Computed values

Q: What does r2SCAN+rVV10 give for tricarbonyl(trimethylenemethane)ruthenium adsorbed on a full inhibitor layer of butanal (bound by butanal → C4H8O*; 0.9 per nm²) on a-Si<sub>3</sub>N<sub>4</sub> slab terminated by NH<sub>2</sub> (4.3 nm⁻²) and NH (4.3 nm⁻²) (in-plane cell area 1.16 nm²) (remark: one patch of a glass that a learned potential made; the slab has a lower form)?
A: The minimum C(molecule)–H(surface) distance is 2.40 angstrom, the Ru height of the precursor above the pristine layer's top heavy atom is -1.6 angstrom and the total Bader charge of the adsorbed molecule is -0.01 e.